{"compound": "melt-quenched amorphous Si61H39 (2.115 g/cm3)", "method": "DFT (r2SCAN)", "remark": "a learned potential made the glass", "ε(0)": 11.9}
{"compound": "melt-quenched amorphous Hf0.67Al0.28Zr0.05O1.111N0.499", "method": "r²SCAN+rVV10", "remark": "a learned potential made the glass", "gravimetric density [g/cm^3]": 8.152, "elastic modulus [GPa]": 176, "average cation coordination number": 5.57, "mean bond distance [Å]": 2.065, "E_form [eV atom⁻¹]": -2.93}